a-InGaZnO<sub>4</sub> (low density, 4.75 g/cc), In atom (neighbours O at 2.05, 2.07, 2.10, 2.18 and 2.28 Å; nearest metal Zn at 3.00 Å; 3.04 Å from the defect) at interstitial H (charge 0; as H on metal; nearest metals Zn at 1.7 Å, In at 2.6 Å, In at 2.8 Å, In at 3.0 Å and Ga at 3.2 Å)
functional: HSE06 on r2SCAN geometries
remark: a learned potential made the glass; the structure isn't a minimum in HSE06; this form is never the stable one in HSE06
l = 0 component of the spin population in the atom's PAW augmentation sphere: -0.001 electrons
p component of the local spin magnetization in the PAW sphere: -0.001 electrons
d-orbital spin population in the atom's PAW sphere: 0.000 electrons